At the r2SCAN level, Re at the Σ11 (113)[1-10] symmetric tilt grain boundary in bcc Mo (one solute atom per 0.99 nm²) (remark: not checked against measurements) shows a free-surface segregation energy from a substitutional site in bulk Mo (negative if bound) (solute at its most stable site on either fracture surface) of -0.13 eV.